a single Ag atom adsorbed on a two-monolayer pseudomorphic Ag film on Mo(110) was studied in RPBE (remark: not checked against measurements; the search for paths was incomplete; a lower route may have been missed; probably depends on the cell's size; the added element's arrangement is assumed), where its Ea for hopping along the fast-diffusion direction equals 0.158 eV.
Within binary-encounter-Bethe (BEB) theory on G0W0 levels//ωB97X-D3(BJ), gaseous AlHCl (name: chlorohydridoaluminium) (remark: not checked against measurements) is found to have a total electron-impact ionization cross section at 10 eV of 0.230 Å², a total electron-impact ionization cross section at 12 eV of 0.542 Å², a total electron-impact ionization cross section at 15 eV of 1.75 Å², a total electron-impact ionization cross section at 20 eV of 3.76 Å², a total electron-impact ionization cross section at 30 eV of 6.01 Å² and a total electron-impact ionization cross section at 50 eV of 7.35 Å².
A Br dopant on an O site in monoclinic hafnium dioxide (space group P2_1/c) (charge 0, spin 1/2, on the O site with 3 Hf at a mean 2.08 Å, about C1 symmetry, nucleus: Hf with 7 O at 2.05 to 2.24 Å, 3.47 Å from the atom with the most spin) was studied in DFT-HSE06 (remark: hardly checked against measurements for such a metal; the orbital term is left out, and may be large; the isotropic part lacks core polarization), where its hafnium-177 hyperfine interaction tensor eigenvalue closest to zero equals 8.19 MHz, its ¹⁷⁷Hf A-tensor eigenvalue of intermediate magnitude equals 9.08 MHz and its largest-magnitude principal value of the ¹⁷⁷Hf hyperfine tensor equals 9.36 MHz.
Within r2SCAN+rVV10, monolayer SnSe2 on a polar monolayer of CuBiP2Se6 (√3×√3 on 1×1 cells, rotated by 30°, the polar layer strained to fit, the polar layer's dipole towards SnSe2, which lies on its side with the Cu) (remark: not checked against measurements) is found to have an E_VBM(SnSe2) − E_VBM(polar layer) of -0.483 eV, an energy of the highest SnSe2 valence state with respect to the vacuum underneath the polar layer of -6.493 eV and a conduction band edge Ec of SnSe2 with respect to the vacuum level beneath the polar layer of -5.351 eV.
Within DFT-r2SCAN, an O atom (bonded to 1 In and 3 Zn; to 1 In and 2 Zn without the defect; 3.52 Å from the defect) at an O vacancy (charge +2; the missing O was bonded to 2 In and 2 Zn; nearest metals In at 2.4 Å, In at 2.4 Å, Zn at 2.5 Å, Zn at 2.5 Å and Zn at 2.8 Å) in amorphous oxide of In and Zn in the atomic ratio 1:2 (remark: such values missed their lab check; a learned potential made the glass; includes a lasting rearrangement of the glass) is found to have a ¹⁷O C_Q of 4.01 MHz and an EFG asymmetry parameter η of 0.30.
a single Au adatom at a close-packed step of Ta(110) was studied in RPBE (remark: the same calculation in r2SCAN+rVV10 missed its lab check on metal adatoms), where its ΔE_ads at the bottom of the step, from the free atom (negative for exothermic adsorption) equals -3.804 eV.
An O atom (bonded to 1 Ga and 3 Zn; 3.58 Å from the defect) at interstitial H (charge -1; as a hydroxyl; nearest metals Zn at 2.3 Å, Zn at 2.4 Å, Zn at 2.5 Å, Ga at 2.5 Å and Zn at 2.7 Å) in amorphous oxide of Ga and Zn in the atomic ratio 1:5 was studied in DFT-r2SCAN (remark: such values missed their lab check; a learned potential made the glass; metals trap two of the electrons, and in HSE06 such forms are almost never as stable as charge +1; includes a lasting rearrangement of the glass), where its ¹⁷O C_Q equals 3.58 MHz and its EFG asymmetry parameter η equals 0.43.
Within rev-vdW-DF2, the band of the Si-O stretch of O bonded to Hf and Si (mixed with the symmetric N-C stretch of CH3 bonded to N; Hf-O stretch of O bonded to Hf and Si; one mode per cell) at the reacting site after the step O-H* + Hf(NMe2)4 → O-Hf(NMe2)3* + HNMe2 on Si0.5Ge0.5(100), with OH on each dimer's Si and H on its Ge, on alternate sides of the row (1.2 nm² cell) (remark: one random arrangement of the alloy; the product may have lower forms) is found to have a harmonic frequency of 980 cm^-1.
Within rev-vdW-DF2, RuCp2 adsorbed on Al-terminated RuAl(100) precovered with 3.1 CH3CH(CH2)CH3 per nm² (1.61 nm² cell) (remark: this method missed its lab check on clean surfaces) is found to have a binding energy to the surface (negative if bound) of -0.63 eV and an adsorption energy penalty vs. the clean surface (positive = weaker binding) of -0.09 eV.
Within ωB97X-D3(BJ), the product complex of the gas-phase protolysis Rh(EtCp)(CO)2 + CH3OH → Rh(CH3O)(CO)2 + EtCpH (singlet; EtCpH: 1-ethylcyclopentadiene) is found to have a S − ΣS(free reactants) at 298 K, 1 bar of -160.9 J/(mol K) and a net charge of the first reactant fragment from Hirshfeld population analysis of 0.28 e.
Within DFT-HSE06, Y on Zr's site next to Y on Zr's site in monoclinic ZrO2 (space group P21/c) (charge -1, spin 1/2, about C1 symmetry, nucleus: O with 1 Zr at 2.12 Å and 2 Y at 2.27 to 2.34 Å, with the most spin) (remark: this charge is never the stable one) is found to have a principal component of A(¹⁷O) with the smallest absolute value of 83.3 MHz, an intermediate-magnitude principal value of the ¹⁷O hyperfine tensor of 83.4 MHz, a principal component of A(¹⁷O) with the largest absolute value of -288 MHz and a core contribution to the ¹⁷O Fermi contact term of 104 MHz.
Within B3LYP-D4/C-PCM, the fourth transition state in the aqueous cleavage of the Si-B bond of SiF3-BH3⁻ (a cluster model of boron-doped silicon) by OH⁻ (3 further explicit waters, etchant at 1 mol/L, associative path; at this point: Si-B breaks) (remark: continuum solvation is poor at so high a charge) is found to have a length of the Si–B bond to the leaving group of 2.538 Å and an absolute value of the imaginary frequency of 98 cm^-1.
Within rev-vdW-DF2, an ordered monolayer of the sulfonic acid C6H6O3S (R-SO3H → RSO3* + H*, R = phenyl, H* on a surface anion) on clean rutile GeO2(110) slab (2.8 molecules per nm², 1 per cell) (remark: this kind of calculation missed its lab check; sensitive to the slab's thickness; such changes were mostly too negative) is found to have a work function shift ΔΦ on coating (vacuum-level step, excluding band bending) of -2.41 eV.
Co randomly substituted for Si in CoSi2 (cobalt disilicide) (space group Fm-3m) (2.9 per 100 lattice sites, or 4% of the Si sites, begun with parallel moments, atoms at rest, averaged over directions) was studied in r2SCAN + Kubo-Greenwood on PBEsol geometries (remark: this functional tends to overestimate metals' moments), where its residual electrical resistivity of the up-spin subband alone (initial moments taken as spin up) equals 100 micro-ohm cm and its residual electrical resistivity of the down-spin subband alone (initial moments taken as spin up) equals 140 micro-ohm cm.
Within r2SCAN+rVV10, the etch step *Al + *NH2 + HCl(g) → *Al-Cl + NH3(g) (HCl turning NH2 into NH3; once the site has reacted with 1 HCl) on AlN(10-10) with each topmost Al capped by one OH and each topmost N by one H (0.93 nm² cell) (remark: the path doesn't form the gaseous product; the surface is metastable, as it has a lower form; charges from the smooth valence density) is found to have a transition-state Bader charge q of the reacting nitrogen atom of -1.76 e, a transition-state Bader charge q of the reacting chlorine atom of -0.63 e and a transition-state Bader charge q of the reacting hydrogen atom of 0.45 e.
Within HSE06+D3(BJ)//r2SCAN+rVV10, Mn6 adsorbed on clean wurtzite ZnO(10-10) (lowest form found, unreacted with the surface) (remark: the same calculation in r2SCAN+rVV10 missed its lab check; the intact adatom is only metastable; a larger cell may hold a lower, longer shape; the flat form isn't level) is found to have an Eb = [n E_adatom/slab − E_cluster/slab − (n − 1) E_slab]/n of 0.25 eV.
One impact of a neutral 25 eV He atom on bare (100) face of W (incident along the normal, on a line that passes 1.63 Å from W at the top and 1.06 Å from W 1.5 Å below the top, slab at 0 K, depths below the host's highest atom, negative above it) was studied in r2SCAN molecular dynamics (remark: one trajectory, not a mean), where its ΔE_pot(t = 0.4 fs) equals 0.04 eV, its ΔE_pot(t = 2.3 fs) equals 0.16 eV, its ΔE_pot(t = 4.1 fs) equals 0.46 eV, its ΔE_pot(t = 6 fs) equals 1.17 eV, its ΔE_pot(t = 8 fs) equals 2.72 eV and its ΔE_pot(t = 10 fs) equals 4.70 eV.
Ta on the Al site at the coincidence interface between NiAl(110) and O-terminated α-quartz SiO2(0001) (one solute atom per 1.74 nm², matched at 15:8 surface cells, rotated by 30°, SiO2 strained by 2.9% and 0.8%) was studied in DFT-r2SCAN (remark: this method missed its lab check; an idealized interface, with no sites tried inside the SiO2; the partner has distorted; the fracture surfaces are metastable; the conductor would break within itself first; the bare oxygen-rich face may have a lower form), where its Rice-Wang change in work of separation per solute atom, solute on the NiAl fracture surface (negative if embrittling) equals 0.77 eV and its change in interfacial work of separation ΔW_sep per area, solute on the NiAl side after fracture equals 0.07 J m⁻².
Within r2SCAN+rVV10, HfO2:Sr,Ta (6.25 and 12.5 cat%, respectively) in the monoclinic P21/c phase (stress-free, one quasi-random Hf26Ta4Sr2O64 cell) (remark: not checked against measurements) is found to have a minimum pseudocubic lattice parameter of 5.113 Å, a median of the three pseudocubic lattice parameters of 5.198 Å and a longest pseudocubic axis of 5.262 Å.
Within B2GP-PLYP-D3(BJ)//ωB97X-D3(BJ), gaseous Cu(Me-amd)2 (name: bis(N,N'-dimethylacetamidinato)copper) (remark: not checked against measurements; a ground state's spin is unsure) is found to have an ionization energy (adiabatic) of 6.94 eV.
Within HISS, an As substitutional complexed with an interstitial Ni atom in diamond cubic elemental silicon (net spin 0 μB at charge +1 and 1 μB at charge 0) (remark: the pair isn't bound at some charges; depends on the cell's size; such values missed their lab check) is found to have a luminescence band width at 0 K for capture of a hole by the defect with charge 0 of 0.04 eV.
Within DFT-HSE06, Se-substituted polar orthorhombic HfO2 (Pca2_1) with Se on 3.12% of the anion sites (stress-free, Hf32O62Se2 cell) (remark: not checked against measurements) is found to have a calculated band gap Eg (counting any defect levels) of 3.57 eV.
The etch step *SbH2 + *SbH → *Sb + SbH3(g) (SbH3 forming from SbH2 and a neighbouring SbH; once the site has reacted with 3 HCl) on pristine GaSb(110) (1.58 nm² cell) was studied in r2SCAN+rVV10 (remark: the path doesn't form the gaseous product; charges from the smooth valence density), where its transition-state Bader charge q of the reacting hydrogen atom equals -0.34 e.
Within r2SCAN ΔSCF on r2SCAN+rVV10 geometries, an Al atom (in C2H6Al; bonded to 2 C, and to 2 Au of the surface) of the adsorbed product of the step AlMe3 → AlMe2* + Me* on Au(111) (clean surface) (coverage 0.86 per nm²) (remark: its lab check passed, but had no case like this; the real surface's full reconstruction is left out; its calibration, in a metal, may not carry over; the product may have lower forms) is found to have a BE(Al 2p3/2) relative to the Fermi edge with single-line experimental calibration of 72.40 eV.